Calculated properties

Task: estimate the BEEF-vdW result for IrSeBr in Pmmn (under 1 GPa).
Answer: average volume per atom 24.7 Å^3/atom

Task: estimate the r2SCAN result for Be2Hg3SSe4 in R3m.
Answer: average volume per atom 23.6 Å^3/atom